| Compound | Space group | Method | Result |
|---|---|---|---|
| intermetallic Ni8AgAu3 | P-6m2, hexagonal | DFT-r2SCAN | mean atomic volume 13 Å³/atom |
| AuRbSe2Te | C2/c, monoclinic | OFR2 | mean atomic volume 31 Å³/atom |
| Ag2InSbSe4 | F222, orthorhombic | MS-B86bl | density of states N(E) averaged over approximately E_F ± 0.4 eV 0.262 states/eV per atom |
| C4O7S | R3, rhombohedral | MACE-MPA-0 (machine-learned potential) | E_f -0.6 eV per atom |